According to LDA, a Ge substitutional on Si (GeSi) in Sc3SiC (space group Pm-3m, No. 221) (1 in 7) has a density of states N(E) averaged over approximately E_F ± 0.4 eV of 0.441 states/eV per atom.

According to HSE06, CsRbHg2 (space group P-1, No. 2) has a density of states N(E) averaged over approximately E_F ± 0.4 eV of 0.563 states/eV per atom and an enthalpy of mixing ΔH_mix from the P-1 end members CsHg and RbHg of 2.709 meV atom⁻¹.

According to r²SCAN, In substituting for Ga in Y2Rh3GaGe4 (space group P-4m2) (1 in 4) has a density of states N(E) averaged over approximately E_F ± 0.4 eV of 0.434 states/eV per atom.

According to PBEsol, a neutral Rh vacancy (VRh) (next to 1 Pd and 11 Rh) in Rh8Pd (space group I4/mmm, No. 139) (27-atom cell) has a density of states N(E) averaged over approximately E_F ± 0.4 eV of 1.468 states/eV per atom.

At the HSE06 level, an In substitutional on Si (InSi) (site 1 of 3) in Y2FePt3Si4 (space group C222, No. 21) (1 in 12) (remark: doubtful: the average over energy may be far from the value at the Fermi level itself, and can even change the other way) shows a density of states N(E) averaged over approximately E_F ± 0.4 eV of 0.293 states/eV per atom.

According to HISS, Au2Zn3 (space group P-3m1, No. 164) has a density of states N(E) averaged over approximately E_F ± 0.4 eV of 0.299 states/eV per atom.

At the PBEsol level, a Pd substitutional on Si (PdSi) in tantalum disilicide (TaSi2) (space group P3212, No. 153) (1 in 18) shows a density of states N(E) averaged over approximately E_F ± 0.4 eV of 0.308 states/eV per atom.

At the SCAN+rVV10 level, Y8As3Te4S (space group R-3m, No. 166) shows a density of states N(E) averaged over approximately E_F ± 0.4 eV of 0.362 states/eV per atom.